## BaGa2Te4 (space group P4/nbm)
HISS results
average volume per atom: 35 Å³/atom